Q: What does hybrid DFT (HSE06) give for Co2V3W(PO4)6 (space group P1, no. 1)?
A: The calculated band gap is 2.14 eV.

Q: What does DFT (r2SCAN) give for La3CoRh (space group P21/m)?
A: The net magnetic moment is 0.26 μB per atom.

Q: What does r2SCAN+rVV10 give for Ag3SbSe4 (space group I-42m)?
A: The volume is 27.1 Å³ per atom.

Task: estimate the DFT (r2SCAN) result for ZrNi2 (space group Cmcm, no. 63) (remark: metallic, and in good metals electrons carry most of the heat).
Answer: bulk over shear modulus 3.44, longitudinal sound speed 5.46 km/s, transverse sound speed 2.50 km/s, mean sound speed 2.82 km/s, Debye temperature 347 K and minimum lattice thermal conductivity 0.99 W/(m K)

Q: What does DFT (r2SCAN) give for RuSi (space group C2/m, no. 12)?
A: The unscreened plasma energy of free electrons is 4.66 eV, the least unscreened plasma energy over polarisations is 4.14 eV, the sunlight absorbed by an opaque piece is 50 %, the daylight through a 10 nm film is 27 % and the mean interband ε2 from 800 to 2500 nm is 19.

Task: estimate the DFT (r2SCAN) result for Ti5Al (space group Cmmm, no. 65).
Answer: density 4.34 g/cm³

Q: What does DFT (r2SCAN) give for Sc6FeGe2 (space group P-62m)?
A: The site moments (Fe) is -2.43 μB.

Task: estimate the r2SCAN+rVV10 shifted to the HSE06 gap result for C17H18O2 (space group P21, no. 4).
Answer: refractive index at long wavelengths 1.68, electronic permittivity 2.83, refractive index at 589 nm 1.71, birefringence at long wavelengths 0.151, birefringence at 589 nm 0.169 and Abbe number 33

Task: estimate the DFT (r2SCAN) result for LaPt3Ga4 (space group P4/mmm).
Answer: electrons per atom (filled shells, Ga 4s) 1.1, band centre from the Fermi level (filled shells, Ga 4s) -6.87 eV, electrons per atom (filled shells, Ga 4p) 2.0 and band centre from the Fermi level (filled shells, Ga 4p) -3.84 eV

Q: What does DFT (r2SCAN) give for NbFe4Cu (space group F-43m, no. 216)?
A: The elastic constant (C11) is 200 GPa, the elastic constant (C12) is 79.4 GPa and the elastic constant (C44) is 106 GPa.

Task: estimate the DFT (r2SCAN) result for Y4Ni3Si (space group Pmm2, no. 25).
Answer: states at the Fermi level per eV per atom of its element (Y 4d) 0.72, states at the Fermi level per eV per atom of its element (Ni 3d) 0.35 and states at the Fermi level per eV per atom of its element (Si 3p) 0.45

Task: estimate the DFT (r2SCAN) result for KMg(NH)(NH2) (space group Pnma, no. 62).
Answer: mean electron effective mass 0.43 electron masses

Task: estimate the r2SCAN+U shifted to the HSE06 gap result for SrMg14CoO16 (space group Pmmm, no. 47).
Answer: refractive index at 589 nm (along a) 1.76, refractive index at 589 nm (along b) 1.75 and refractive index at 589 nm (along c) 1.74

Task: estimate the DFT (r2SCAN) result for TaAlB4 (space group P6/mmm, no. 191).
Answer: formation energy -0.38 eV per atom

Q: What does r2SCAN+rVV10 give for C10H14O2 (space group Cc)?
A: The energy above hull is 145 meV/atom, the cohesive energy is 4.67 eV/atom and the density is 1.31 g/cm³.

Q: What does DFT (r2SCAN) give for Sc8As4Se3 (space group C2/m, no. 12)?
A: The formation energy is -1.58 eV per atom.

Q: What does r2SCAN+U give for NaCeP2O7 (space group Pnma, no. 62)?
A: The electrons per atom (filled shells, O 2p) is 5.0 and the band centre from the valence band top (filled shells, O 2p) is -5.01 eV.

Task: estimate the hybrid DFT (HSE06) result for PdHfF6 (space group R-3).
Answer: calculated band gap 4.43 eV

Task: estimate the r2SCAN+U result for LiBaFeF6 (space group P312, no. 149).
Answer: energy above hull 16 meV/atom and density 3.92 g/cm³

Task: estimate the DFT (r2SCAN) result for CsV3O8 (space group P21/m, no. 11).
Answer: elastic constant (C44) 4.9 GPa, elastic constant (C55) 11.6 GPa, elastic constant (C66) 41.3 GPa, elastic constant (C15) 5.7 GPa, elastic constant (C25) 3.7 GPa and elastic constant (C35) 6.0 GPa

Task: estimate the DFT (r2SCAN) result for SrNiCuGe (space group R3m).
Answer: permittivity at 633 nm (ε1) -4.7 and permittivity at 633 nm (ε2) 8.5

Task: estimate the r2SCAN+rVV10 result for SbTeCl (space group P3m1, no. 156).
Answer: field gradient Vzz (Sb) -2.13 ×10²¹ V/m², field gradient's asymmetry (Sb) 0.00, quadrupole coupling size (Sb) 27.9 MHz, highest NQR line (Sb) 8.38 MHz, field gradient Vzz (Te) -6.10 ×10²¹ V/m² and field gradient's asymmetry (Te) 0.00

Task: estimate the r2SCAN+rVV10 result for AgIn2AsTe2 (space group I-4m2, no. 119).
Answer: bulk over shear modulus 2.96, longitudinal sound speed 3.50 km/s, transverse sound speed 1.69 km/s, mean sound speed 1.90 km/s, Debye temperature 179 K and minimum lattice thermal conductivity 0.38 W/(m K)

Task: estimate the DFT (r2SCAN) result for Ca2Ir4AlSi3 (space group P-4m2, no. 115).
Answer: permittivity at 633 nm (ε1) -2.5 and permittivity at 633 nm (ε2) 15

Q: What does DFT (r2SCAN) give for CsSr(CO3)2 (space group C2/c)?
A: The resistivity times mean free path along worst axis is 241 ×10⁻¹⁶ Ω m² and the spin polarisation of current is -100 %.

Q: What does r2SCAN shifted to the HSE06 gap give for Ga(SeH)Se (space group Pna21, no. 33)?
A: The refractive index at 589 nm (along a) is 2.49, the refractive index at 589 nm (along b) is 2.47 and the refractive index at 589 nm (along c) is 2.48.

Q: What does DFT (r2SCAN) give for MgTiPd2Sb2 (space group I-42d)?
A: The quadrupole coupling size (Ti) is 1.86 MHz, the highest NQR line (Ti) is 0.399 MHz, the field gradient Vzz (Sb) is -3.88 ×10²¹ V/m², the field gradient's asymmetry (Sb) is 0.57, the quadrupole coupling size (Sb) is 50.9 MHz and the highest NQR line (Sb) is 14.5 MHz.

Task: estimate the r2SCAN+rVV10 result for RbNa2LiCl4 (space group Cmcm, no. 63).
Answer: mean Bader basin volume (Rb) 27.2 Å³, mean Bader basin volume (Na) 9.2 Å³, mean Bader basin volume (Li) 3.4 Å³ and mean Bader basin volume (Cl) 35.7 Å³

Task: estimate the DFT (r2SCAN) result for PdSi3As2 (space group P1, no. 1).
Answer: mean Bader charge (Pd) -0.70 e, mean Bader charge (Si) 0.87 e and mean Bader charge (As) -0.96 e

Q: What does DFT (r2SCAN) give for BaOsGa3 (space group Pm-3m)?
A: The calculated band gap is 0.00 eV.

Q: What does r2SCAN+rVV10 give for Ba2ZnBiAs (space group Cmc21, no. 36)?
A: The mean Bader charge (Ba) is 1.27 e, the mean Bader charge (Zn) is 0.22 e, the mean Bader charge (Bi) is -1.32 e and the mean Bader charge (As) is -1.44 e.

Q: What does DFT (r2SCAN) give for Mg2Rh3Ge2 (space group R3m, no. 160)?
A: The width of hyperbolic range is 0.00 eV and the mean interband ε2 from 800 to 2500 nm is 24.